Simulation summary

The In_Bi defect (site 1 of 2) in Bi1 Pt1 Sb1 [R3, rhombohedral] (with 25% indium) was studied in r²SCAN, where its lattice constant a equals 9.331 Å, its lattice constant c equals 11.53 Å, its mean distance from the doped site to its 4 nearest neighbours equals 2.815 Å and its change in volume per atom equals -0.929 %. the ordered W0.5Mo0.5Si2 (101) surface [P4/mmm, tetragonal] (11.9 Å thin film) was studied in GGA-PBE (remark: doubtful: it includes the strain energy of another functional's geometry), where its surface energy equals 2.21 J/m².